Q: What does DFT (r2SCAN) give for ordered Si0.5Sn0.5 (space group #186)?
A: The calculated bandgap energy is 0.4 eV.

Q: What does HSE06@PBE give for Sr2ZrSnO6 (space group I4/m) (-0.75% biaxial strain in the (001) plane)?
A: The calculated bandgap energy is 6.1 eV.

Task: estimate the DFT (r2SCAN) result for PbZnTe2 (space group P3m1).
Answer: calculated bandgap energy 0.7 eV

Task: estimate the HSE06@PBE result for ordered Cd0.5Zn0.5S (space group #156) (+1% biaxial strain parallel to (0001), zero out-of-plane strain).
Answer: calculated bandgap energy 2.3 eV

Q: What does SCAN give for tin telluride (space group #166) (constrained to the GeTe lattice)?
A: The calculated bandgap energy is 0.0 eV.
When unstrained SnTe (rock salt) is measured, the band gap is 0.18 eV (300 K, direct).

Task: estimate the HSE06@PBE result for Bi4Te3SSe2 (space group #6) (-3% [001] uniaxial strain).
Answer: calculated bandgap energy 0.8 eV

Q: What does PBE0 give for ordered Hf0.75Zr0.25O2 (space group #215)?
A: The calculated bandgap energy is 6.7 eV.

Q: What does PBE0 give for Pb3Sn2S2Se3 (space group #160) (+1.5% (001) biaxial strain) (remark: doubtful: the step to a band edge, which was taken from another method's bands, may not hold here)?
A: The calculated bandgap energy is 0.7 eV.

Task: estimate the DFT (PBE) result for ScInO3 (space group R32) (+1% biaxial strain in the (0001) plane).
Answer: calculated bandgap energy 2.6 eV

Task: estimate the HSE06@PBE result for ZrSnS3Se (space group #156) (+0.75% [1-100] uniaxial strain).
Answer: calculated bandgap energy 1.2 eV

Task: estimate the revPBE result for TlAlSb2 (space group P-4m2) (+1.5% shear strain between [100] and [001]).
Answer: calculated bandgap energy 0.0 eV

Task: estimate the HSE06@PBE result for Zn2InAl3O8 (space group #8) (+1% [100] uniaxial strain).
Answer: calculated bandgap energy 3.9 eV

Task: estimate the GW (G₀W₀@PBE) result for ordered GeSe0.5Te0.5 (space group #11) (under +3.6% shear between [010] and [100]).
Answer: calculated bandgap energy 0.4 eV

Task: estimate the PBEsol0 result for Li2FeO3 (space group #36) (-1% (100) biaxial strain) (remark: doubtful: the step to a band edge, which was taken from another method's bands, may not hold here).
Answer: calculated bandgap energy 2.9 eV

Task: estimate the r2SCAN+rVV10 result for Ir2RhNiAl4 (space group P4mm) (+2.25% biaxial strain in the (001) plane, other dimensions held).
Answer: calculated bandgap energy 0.0 eV

Q: What does mBJ give for NiCO3 (space group R-3c) (+4.5% shear strain between [11-20] and [1-100])?
A: The calculated bandgap energy is 5.1 eV.

Task: estimate the HSE06@PBE result for cesium sodium lanthanum chloride (space group #123) (at 8 GPa).
Answer: calculated bandgap energy 5.3 eV

Q: What does DFT (PBEsol) give for Ga3AlP3As (space group #8) (under uniaxial strain of +3% in the [010] direction, other dimensions fixed)?
A: The calculated bandgap energy is 1.2 eV.

Task: estimate the DFT (r2SCAN) result for MgAl2 (space group #65).
Answer: calculated bandgap energy 0.0 eV

Q: What does DFT (PBE) give for SrMgOsO4 (space group #107)?
A: The calculated bandgap energy is 0.0 eV.

Q: What does HSE06@PBE give for SnPtS4 (space group #10) (+2% (001) biaxial strain) (remark: doubtful: the step to a band edge, which was taken from another method's bands, may not hold here)?
A: The calculated bandgap energy is 1.4 eV.

Task: estimate the GW (G₀W₀@PBE) result for ordered GaTe0.75S0.25 (space group #156).
Answer: calculated bandgap energy 0.6 eV

Q: What does GW (G₀W₀@PBE) give for Ga2AlPAs2 (space group #156) (+0.5% (0001) biaxial strain)?
A: The calculated bandgap energy is 1.4 eV.

Q: What does DFT (PBE) give for lithium hexachloroniobate (space group #148)?
A: The calculated bandgap energy is 2.1 eV.